Crystal; Symmetry; Functional; Remark; Result
HfZr3Co4Zn2; C2, No. 5; DFT (PBEsol); doubtful: it relaxed to a cell whose proportions differ from the given one's by over 8%; "near-Fermi-level density of states (DOS, window half-width ≈ 0.4 eV) 0.879 states/eV per atom; ΔH_mix relative to Hf2Co2Zn (Immm) and Zr2Co2Zn (Immm) 0.878 meV per atom"
AgCu2Al4; I4mm, No. 107; HSE06 hybrid DFT; -; near-Fermi-level density of states (DOS, window half-width ≈ 0.4 eV) 0.290 states/eV per atom